Crystal; Symmetry; Functional; Formation energy [eV per atom]; lab value
Ba4Nb2O9; P6_3/m; r²SCAN; -3.1; -
calcium monoaluminate; P2_1/m; r²SCAN; -3.3; CaAl2O4 (P21/c): formation enthalpy = -2326.3 kJ/mol (298.15 K)